DFT results

Q: What does scalar-relativistic MP2 give for an isolated pair of neutral K and Tl atoms (lowest electronic state found, classical scattering by the repulsive part of the potential, by centre-of-mass energy) (remark: not checked against measurements)?
A: The σMT(E = 100 eV) is 4.85 Å², the σMT(E = 300 eV) is 2.92 Å², the σMT(E = 1000 eV) is 1.57 Å² and the σMT(E = 3000 eV) is 0.814 Å².

Q: What does r2SCAN with semicore states give for an O atom (bonded to 2 In, 1 Ga and 1 Zn at 1.87 to 2.24 Å) in low-density amorphous InGaZnO₄ (4.75 g/cm³) (pristine, quenched model 8) (remark: such values missed their lab check; a learned potential made the glass; the sign means little, as η is near 1)?
A: The NQCC C_Q for ¹⁷O is -2.65 MHz.

Task: estimate the r2SCAN+rVV10 result for Hf(NEt2)4 adsorbed on hydroxylated monoclinic ZrO2(-111), with 4.5 bridging OH per nm² (coverage 0.56 per nm², reacted: HfC16H41N4 (with H from the surface, on O)) (remark: not checked against measurements; other products may be lower).
Answer: ΔE_ads, reactive, from the gas phase (exothermic < 0) -2.09 eV

Task: estimate the r2SCAN+rVV10 with HSE06 band edges + a hydrogenic model with r2SCAN's band mass result for vanadium (V, which isn't a vacancy) on W's site in 2H-WS2 [P63/mmc] (in the growth that favours it most, with chemical potentials relative to the elements of -3.09 eV for V and -2.63 eV for W) (remark: not checked against measurements).
Answer: ΔEf(q = 0) with the Fermi energy at the VBM 0.31 eV

Task: estimate the rev-vdW-DF2//r2SCAN+rVV10 result for the reaction O-H* + SiMe3(NHSiMe3) → O-SiMe3* + SiMe3(NH2) (first ligand exchange) on amorphous SiO2 with 4.1 OH per nm² (1.45 nm² cell) (remark: r2SCAN+rVV10 missed its lab check on barriers; one patch of a glass that a learned potential made).
Answer: activation energy from an intermediate 0.64 eV, relative energy of the transition state (zero = separated reactants) -0.57 eV, reverse activation energy from the adsorbed products 0.77 eV and overall energy barrier including desorption (largest rise from any state to a later one) 0.64 eV

Q: What does r²SCAN give for Mn substituting for Cu at the (211) twin boundary in θ-CuAl2 (2.71 solute atoms per nm²) (remark: may include another fault beside the boundary)?
A: The minimum Mn-Cu internuclear distance is 2.40 Å, the minimum Mn-Al internuclear distance is 2.44 Å, the q_Bader(Mn solute) is -1.48 e and the normal expansion relative to the clean grain boundary is 0.00 Å.

Q: What does harmonic transition-state theory on r2SCAN+rVV10//rev-vdW-DF2 give for the reaction Pt(CH3)3(Cp)* + H* → Pt(CH3)2(Cp)* + CH4* on Si-terminated PtSi(011) (axes b < a < c) (remark: the same calculation in rev-vdW-DF2 missed its lab check on barriers)?
A: The 200 °C forward rate constant per site at unit coverages, log10(k/s⁻¹) is 0.9, the 300 °C forward rate constant per site at unit coverages, log10(k/s⁻¹) is 2.9, the 400 °C forward rate constant per site at unit coverages, log10(k/s⁻¹) is 4.3 and the log10 of the reverse rate constant in s⁻¹ at 300 °C, per site at unit coverages is -15.1.

Q: What does r²SCAN give for H interstitial in 10:1:1 (In:Ga:Zn) amorphous In-Ga-Zn oxide (averaged over the O sites of 2 In + 1 Ga type) (remark: a learned potential made the glass; not checked against measurements)?
A: The relative energy with respect to the average oxygen site, charge +1 is -0.05 eV.

Q: What does ωB97M-V//ωB97X-D3(BJ) give for the dissociation of NbFCl₄⁻ into NbCl₄ and F⁻ in the gas phase (remark: not checked against measurements)?
A: The dissociation energy (T = 0 K) is 4.47 eV.

Task: estimate the scalar-relativistic r2SCAN result for the beryllium–platinum neutral-atom pair in isolation (lowest-energy state found, μ > 0 for Pt(δ+) polarity).
Answer: dipole moment at R = 0.15 Å -0.07 D, dipole moment at R = 0.2 Å -0.12 D, dipole moment at R = 0.25 Å -0.24 D, dipole moment at R = 0.3 Å -2.52 D, dipole moment at R = 0.35 Å -2.85 D and dipole moment at R = 0.4 Å -2.86 D

Task: estimate the r²SCAN result for an O atom (bonded to 1 In, 1 Ga and 1 Zn; 3.35 Å from the defect) at interstitial H (charge -1; as H on metal; nearest metals Zn at 1.6 Å, Zn at 2.0 Å, Ga at 2.5 Å, In at 3.2 Å and In at 3.2 Å) in In-Ga-Zn oxide (amorphous, 4:2:3 metal atomic ratio) (remark: not checked against measurements; a learned potential made the glass; usually not the lowest form at this charge; without the cell's charged background, about 0.2 eV higher per unit of positive charge; with the core hole its sign may differ).
Answer: O 1s binding energy shift in the initial-state approximation, relative to the O mean in the pristine film -0.12 eV and change in the atom's initial-state O 1s binding energy on introducing the defect 0.01 eV

Q: What does r2SCAN on r2SCAN+rVV10 geometries give for one NH3 molecule in a-Si:H (10% H, H₁₂Si₁₀₈ cell) (diffusion bottleneck in a single cell, its center 1.72 Å from the closest atom of the guest-free glass, closest contact d(H···H) = 1.70 Å) (remark: not checked against measurements; a learned potential made the glass; for the intact gas, which may also react with the glass; what the saddle joins is unconfirmed; a lower path may be missing; the top is approximate, as no saddle converged)?
A: The energy barrier for permeation from the gas phase to the highest saddle point on the most favourable path through the glass is 1.78 eV and the diffusion energy barrier ΔE_diff (top of the easiest pathway through the glass, with the lowest-energy site as zero) is 1.66 eV.

Task: estimate the r2SCAN ΔSCF on r2SCAN+rVV10 geometries result for an S atom (in SH, which has no bond to the surface; bonded to H; accepting 5 H bonds from N) of reacted H2S (split into SH (with no bond to the surface) and H (on N)) on AlN (101̄0) face with all top aluminum sites singly occupied by NH₂ and all top nitrogen sites singly occupied by hydrogen (adsorbate coverage of 1.08 per nm²) (remark: not checked against measurements; other products may be lower).
Answer: S 2p3/2 core-level shift with respect to S bound to 2 H atoms in gaseous H₂S -5.42 eV, initial-state contribution to the sulfur 2p3/2 chemical shift from sulfur with 2 bonded hydrogen neighbours in H₂S vapour -3.10 eV and final-state contribution to the S 2p3/2 core-level shift relative to S bonded to 2 H in gas-phase H₂S -2.32 eV

Task: estimate the a collision-limit estimate on ωB97M(2)//PBE0-D3(BJ) result for the gas-phase reaction TaCl4(NHMe) → TaCl4 + NHMe (remark: not checked against measurements).
Answer: upper bound on log10(k∞/s⁻¹) at 200 °C -18.4, upper bound on log10(k∞/s⁻¹) at 300 °C -11.9 and upper bound on log10(k∞/s⁻¹) at 400 °C -7.4

Task: estimate the DFT-LDA result for a bilayer of MoSSe (S-Mo-Se from the bottom) on WSe2 midway between AbA BaB and AbA CbC stacking (sites labeled bottom to top, uppercase for anions and lowercase for cations, strained to the same lattice parameter) (remark: not checked against measurements).
Answer: total energy minus that of the AbA BaB stacking sequence 29.16 meV per unit cell, van der Waals gap (distance between facing atomic planes) 3.132 Å and electrostatic potential step Δφ across the slab (vacuum above minus below) 562.8 mV

Q: What does HSE06 on r2SCAN+rVV10 geometries give for HfO₂:Er (Pca2₁, 12.5% cation-site substitution, 3.12% of O sites vacant for charge balance) (zero stress, single Hf₂₈Er₄O₆₂ SQS, lowest-energy unconstrained switching path found, 32 f.u. reversed) (remark: 4f levels left out)?
A: The computed band gap (at the transition state) is 5.65 eV.